| Formula | Symmetry | Case | Method | Remark | Result |
|---|---|---|---|---|---|
| cubic diamond (carbon) | - | substitutional arsenic ($\mathrm{As_{C}}$), q = +1, no scattering by free electrons or holes | HSE06 (partly with r2SCAN force constants) + T-matrix and Boltzmann transport | the same calculation in r2SCAN missed its lab check on dopants that give free carriers; from a small supercell, whose images affect the defect strongly | lattice heat conductivity for 1 × 10¹⁷ defects per cubic centimetre at 300 K 2590 W/m-K; κ$_{lat}$(300 K) at a defect concentration of 1×10¹⁸ cm⁻³ 2400 W/m-K; lattice heat conductivity for 1 × 10¹⁹ defects per cubic centimeter at 300 K 1670 W/m-K; lattice thermal conductivity κ$_{L}$ (300 K, 1e20 defects/cm³) 644 W/m-K |
| α-Al2O3 | R-3c | W on Al's site, charge +3, no free-carrier scattering, averaged over directions | PBEsol (partly with r2SCAN force constants) + T-matrix and Boltzmann transport | the same calculation in r2SCAN missed its lab check on dopants that give free carriers; the defect's scattering is probably a little low | lattice heat conductivity for 1 × 10¹⁷ defects per cubic centimetre at 300 K 36.4 W/m-K; κ$_{lat}$(300 K) at a defect concentration of 1×10¹⁸ cm⁻³ 36.0 W/m-K; lattice heat conductivity for 1 × 10¹⁹ defects per cubic centimeter at 300 K 33.0 W/m-K; lattice thermal conductivity κ$_{L}$ (300 K, 1e20 defects/cm³) 22.0 W/m-K; lattice thermal conductivity (LTC) with 1 × 10^21 defects/cm^3 at T = 300 K 8.59 W/m-K |
| aluminum nitride (AlN) | - | magnesium interstitial ($\mathrm{Mg_{i}}$), 1E20 defects/cc, defect charge +2, free-carrier scattering off | r2SCAN + T-matrix and Boltzmann transport | this method missed its lab check on dopants that give free carriers; the defect's scattering is probably a little low | 300 K lattice thermal conductivity k$_{⊥c}$ 193 W/m-K; phonon thermal conductivity parallel to the c-axis at T = 300 K 169 W/m-K |
| magnesium oxide (MgO) | - | sodium replacing magnesium ($\mathrm{Na_{Mg}}$), q = -1, no scattering by free electrons or holes | HSE06 (partly with r2SCAN force constants) + T-matrix and Boltzmann transport | the same calculation in r2SCAN missed its lab check on dopants that give free carriers; the defect's scattering is probably a little low | lattice heat conductivity for 1 × 10¹⁷ defects per cubic centimetre at 300 K 54.9 W/m-K; κ$_{lat}$(300 K) at a defect concentration of 1×10¹⁸ cm⁻³ 54.8 W/m-K; lattice heat conductivity for 1 × 10¹⁹ defects per cubic centimeter at 300 K 54.4 W/m-K; lattice thermal conductivity κ$_{L}$ (300 K, 1e20 defects/cm³) 51.1 W/m-K; lattice thermal conductivity (LTC) with 1 × 10^21 defects/cm^3 at T = 300 K 36.8 W/m-K |
| zinc-blende InAs | F-43m | Zr on In's site, charge +1, no free-carrier scattering, 1e20 defects/cm³ | HSE06 (partly with r2SCAN force constants) + T-matrix and Boltzmann transport | the same calculation in r2SCAN missed its lab check on dopants that give free carriers; the defect's scattering is probably a little low | lattice thermal conductivity κ$_{L}$ at 300 K for a boundary mean free path of 20 nm 2.92 W/m-K; lattice thermal conductivity κ$_{L}$ at 300 K for a boundary mean free path of 100 nm 5.99 W/m-K; lattice thermal conductivity κ$_{L}$ at 300 K for a boundary mean free path of 1000 nm 11.2 W/m-K |
| zinc-blende boron arsenide | - | yttrium replacing boron ($\mathrm{Y_{B}}$), q = 0, Y displaced into an interstitial–vacancy-like geometry, n$_{def}$ = 1 × 10²⁰ cm⁻³ | r2SCAN + T-matrix and Boltzmann transport | this method missed its lab check | κ$_{L}$ (300 K, defect mass perturbation only) 185 W/m-K; phonon thermal conductivity at 300 K with defect-induced force-constant changes but no mass difference 105 W/m-K |
| 3C-silicon carbide | No. 216 | cadmium replacing silicon ($\mathrm{Cd_{Si}}$), q = +1, S = 3/2, without phonon–carrier scattering, n$_{def}$ = 1×10²⁰ cm⁻³ | HSE06 (partly with r2SCAN force constants) + T-matrix and Boltzmann transport | the same calculation in r2SCAN missed its lab check on dopants that give free carriers; the defect's scattering is probably a little low; leaves out scattering by the defect's spin or reorientation; may not be converged in the phonon mesh; from a small supercell, whose images affect the defect strongly | lattice thermal conductivity κ$_{L}$ at 300 K for a boundary mean free path of 20 nm 30.2 W/m-K; lattice thermal conductivity κ$_{L}$ at 300 K for a boundary mean free path of 100 nm 65.6 W/m-K; lattice thermal conductivity κ$_{L}$ at 300 K for a boundary mean free path of 1000 nm 104 W/m-K |
| zinc oxide (ZnO) | - | selenium replacing oxygen ($\mathrm{Se_{O}}$), neutral defect, directionally averaged | PBEsol (partly with r2SCAN force constants) + T-matrix and Boltzmann transport | the same calculation in r2SCAN missed its lab check | lattice heat conductivity for 1 × 10¹⁷ defects per cubic centimetre at 300 K 46.3 W/m-K; κ$_{lat}$(300 K) at a defect concentration of 1×10¹⁸ cm⁻³ 45.8 W/m-K; lattice heat conductivity for 1 × 10¹⁹ defects per cubic centimeter at 300 K 42.2 W/m-K; lattice thermal conductivity κ$_{L}$ (300 K, 1e20 defects/cm³) 30.0 W/m-K; lattice thermal conductivity (LTC) with 1 × 10^21 defects/cm^3 at T = 300 K 14.1 W/m-K |
| beta-gallium oxide | No. 12 | phosphorus replacing oxygen ($\mathrm{P_{O}}$), threefold-coordinated O site with two tetrahedral Ga neighbors, +1 charge state, P displaced off-site, free-carrier scattering neglected, defect concentration 1×10²⁰ cm⁻³, directionally averaged | r2SCAN + T-matrix and Boltzmann transport | this method missed its lab check on dopants that give free carriers | κ$_{L}$ (300 K, defect mass perturbation only) 18.5 W/m-K |
| indium gallium zinc oxide (ZnInGaO$_{4}$) | No. 160 | iron replacing indium ($\mathrm{Fe_{In}}$), ordered host, defect charge +2, spin moment 3 μ$_{B}$ per defect, carrier scattering of phonons omitted, defect density 1E20/cm³, direction-averaged | PBEsol (partly with r2SCAN force constants) + T-matrix and Boltzmann transport | the same calculation in r2SCAN missed its lab check on dopants that give free carriers; leaves out scattering by the defect's spin or reorientation; the change in the bonds probably reaches beyond the atoms calculated; the real, disordered material conducts heat much less well | κ$_{L}$ (300 K, defect mass perturbation only) 22.3 W/m-K |
| zinc-blende boron phosphide | No. 216 | germanium replacing phosphorus ($\mathrm{Ge_{P}}$), 1E20 defects/cc, defect charge -1, free-carrier scattering off | r2SCAN + T-matrix and Boltzmann transport | this method missed its lab check on dopants that give free carriers | κ$_{L}$ (300 K, defect mass perturbation only) 211 W/m-K; phonon thermal conductivity at 300 K with defect-induced force-constant changes but no mass difference 419 W/m-K |
| aluminum arsenide (AlAs) | - | vanadium replacing aluminum, charge q = 0, 2S = 2, n$_{def}$ = 1×10²⁰ cm⁻³ | r2SCAN + T-matrix and Boltzmann transport | this method missed its lab check; leaves out scattering by the defect's spin or reorientation | κ$_{L}$ (300 K, defect mass perturbation only) 80.8 W/m-K; phonon thermal conductivity at 300 K with defect-induced force-constant changes but no mass difference 64.9 W/m-K |
| indium phosphide (InP) | - | beryllium replacing indium ($\mathrm{Be_{In}}$), 1E20 defects/cc, defect charge -1, free-carrier scattering off | r2SCAN + T-matrix and Boltzmann transport | this method missed its lab check on dopants that give free carriers; the defect's scattering is probably a little low | phonon thermal conductivity at 300 K with defect-induced force-constant changes but no mass difference 42.4 W/m-K |
| indium nitride (InN) | - | zinc replacing indium ($\mathrm{Zn_{In}}$), charge state -1, free-carrier scattering neglected, defect concentration 1 × 10²⁰ cm⁻³, directionally averaged | PBEsol (partly with r2SCAN force constants) + T-matrix and Boltzmann transport | the same calculation in r2SCAN missed its lab check on dopants that give free carriers; the defect's scattering is probably a little low; the host's gap nearly or wholly closes in this functional | phonon thermal conductivity at 300 K with defect-induced force-constant changes but no mass difference 85.5 W/m-K |
| germanium (Ge) | - | silicon interstitial ($\mathrm{Si_{i}}$), defect conc. 1E20/cm³, charge 0 | PBEsol (partly with r2SCAN force constants) + T-matrix and Boltzmann transport | the same calculation in r2SCAN missed its lab check; from a small supercell, whose images affect the defect strongly; the host's gap nearly or wholly closes in this functional | lattice thermal conductivity κ$_{L}$ at 300 K with the defect modeled as a massless force-constant perturbation 28.0 W/m-K |
| zinc-blende Ge$_{0.5}$Si$_{0.5}$ | - | nickel interstitial ($\mathrm{Ni_{i}}$), ordered approximant, zero net defect charge | PBEsol (partly with r2SCAN force constants) + T-matrix and Boltzmann transport | the same calculation in r2SCAN missed its lab check; the real, disordered material conducts heat much less well; rough, as an atom is too loosely held to be harmonic | lattice heat conductivity for 1 × 10¹⁷ defects per cubic centimetre at 300 K 108 W/m-K; κ$_{lat}$(300 K) at a defect concentration of 1×10¹⁸ cm⁻³ 103 W/m-K; lattice heat conductivity for 1 × 10¹⁹ defects per cubic centimeter at 300 K 86.0 W/m-K; lattice thermal conductivity κ$_{L}$ (300 K, 1e20 defects/cm³) 48.1 W/m-K; lattice thermal conductivity (LTC) with 1 × 10^21 defects/cm^3 at T = 300 K 20.3 W/m-K |
| silicon (Si) | - | substitutional yttrium ($\mathrm{Y_{Si}}$), q = -1, Y relaxed off-site, no electron–phonon scattering | HSE06 (partly with r2SCAN force constants) + T-matrix and Boltzmann transport | the same calculation in r2SCAN missed its lab check on dopants that give free carriers; rough, as it's largely extrapolated to long waves; from a small supercell, whose images affect the defect strongly; rough, as an atom is too loosely held to be harmonic | lattice thermal conductivity (LTC) with 1 × 10^21 defects/cm^3 at T = 300 K 11.3 W/m-K |
| aluminum antimonide (AlSb) | - | silicon replacing antimony ($\mathrm{Si_{Sb}}$), 1E20 defects/cc, defect charge -1, free-carrier scattering off | PBEsol (partly with r2SCAN force constants) + T-matrix and Boltzmann transport | the same calculation in r2SCAN missed its lab check on dopants that give free carriers; the defect's scattering is probably a little low | phonon thermal conductivity at 300 K with defect-induced force-constant changes but no mass difference 38.2 W/m-K |
| rutile tin dioxide | - | hydrogen replacing oxygen ($\mathrm{H_{O}}$), 1E20 defects/cc, defect charge +1, free-carrier scattering off | r2SCAN + T-matrix and Boltzmann transport | this method missed its lab check on dopants that give free carriers; the defect's scattering is probably a little low; rough, as a distortion around the defect is nearly unstable | 300 K lattice thermal conductivity k$_{⊥c}$ 26.8 W/m-K; phonon thermal conductivity parallel to the c-axis at T = 300 K 39.9 W/m-K |
| zinc-blende GaAs | F-43m | Co on Ga's site, charge -1, 3 unpaired electrons, no free-carrier scattering | PBEsol (partly with r2SCAN force constants) + T-matrix and Boltzmann transport | the same calculation in r2SCAN missed its lab check on dopants that give free carriers; the defect's scattering is probably a little low; leaves out scattering by the defect's spin or reorientation; the change in the bonds probably reaches beyond the atoms calculated | lattice heat conductivity for 1 × 10¹⁷ defects per cubic centimetre at 300 K 35.9 W/m-K; κ$_{lat}$(300 K) at a defect concentration of 1×10¹⁸ cm⁻³ 35.9 W/m-K; lattice heat conductivity for 1 × 10¹⁹ defects per cubic centimeter at 300 K 35.4 W/m-K; lattice thermal conductivity κ$_{L}$ (300 K, 1e20 defects/cm³) 31.9 W/m-K; lattice thermal conductivity (LTC) with 1 × 10^21 defects/cm^3 at T = 300 K 20.6 W/m-K |
| cubic aluminum phosphide | - | P vacancy, q = +1, no scattering by free electrons or holes | HSE06 (partly with r2SCAN force constants) + T-matrix and Boltzmann transport | the same calculation in r2SCAN missed its lab check on dopants that give free carriers; the defect's scattering is probably a little low; a lower structure may have been missed; this charge state may not be the stable one; rough, as an atom is too loosely held to be harmonic | lattice heat conductivity for 1 × 10¹⁷ defects per cubic centimetre at 300 K 104 W/m-K; κ$_{lat}$(300 K) at a defect concentration of 1×10¹⁸ cm⁻³ 98.9 W/m-K; lattice heat conductivity for 1 × 10¹⁹ defects per cubic centimeter at 300 K 75.9 W/m-K; lattice thermal conductivity κ$_{L}$ (300 K, 1e20 defects/cm³) 34.0 W/m-K; lattice thermal conductivity (LTC) with 1 × 10^21 defects/cm^3 at T = 300 K 10.1 W/m-K |
| wurtzite beryllium oxide | - | zinc replacing beryllium ($\mathrm{Zn_{Be}}$), charge state -2, free-carrier scattering neglected, defect concentration 1 × 10²⁰ cm⁻³, directionally averaged | PBEsol (partly with r2SCAN force constants) + T-matrix and Boltzmann transport | the same calculation in r2SCAN missed its lab check on dopants that give free carriers; the defect's scattering is probably a little low | lattice thermal conductivity κ$_{L}$ at 300 K for a boundary mean free path of 20 nm 35.0 W/m-K; lattice thermal conductivity κ$_{L}$ at 300 K for a boundary mean free path of 100 nm 60.9 W/m-K; lattice thermal conductivity κ$_{L}$ at 300 K for a boundary mean free path of 1000 nm 83.3 W/m-K |
| zinc-blende boron nitride | - | zinc interstitial ($\mathrm{Zn_{i}}$), q = +2, no scattering by free electrons or holes | HSE06 (partly with r2SCAN force constants) + T-matrix and Boltzmann transport | the same calculation in r2SCAN missed its lab check on dopants that give free carriers; the defect's scattering is probably a little low; from a small supercell, whose images affect the defect strongly | lattice heat conductivity for 1 × 10¹⁷ defects per cubic centimetre at 300 K 899 W/m-K; κ$_{lat}$(300 K) at a defect concentration of 1×10¹⁸ cm⁻³ 854 W/m-K; lattice heat conductivity for 1 × 10¹⁹ defects per cubic centimeter at 300 K 650 W/m-K; lattice thermal conductivity κ$_{L}$ (300 K, 1e20 defects/cm³) 271 W/m-K |
| bixbyite indium oxide | - | niobium replacing indium ($\mathrm{Nb_{In}}$), +2 charge state on the C2 indium site, excluding phonon scattering by free carriers | HSE06 (partly with r2SCAN force constants) + T-matrix and Boltzmann transport | the same calculation in r2SCAN missed its lab check on dopants that give free carriers; the defect's scattering is probably a little low | lattice heat conductivity for 1 × 10¹⁷ defects per cubic centimetre at 300 K 12.8 W/m-K; κ$_{lat}$(300 K) at a defect concentration of 1×10¹⁸ cm⁻³ 12.7 W/m-K; lattice heat conductivity for 1 × 10¹⁹ defects per cubic centimeter at 300 K 12.6 W/m-K; lattice thermal conductivity κ$_{L}$ (300 K, 1e20 defects/cm³) 11.7 W/m-K; lattice thermal conductivity (LTC) with 1 × 10^21 defects/cm^3 at T = 300 K 8.33 W/m-K |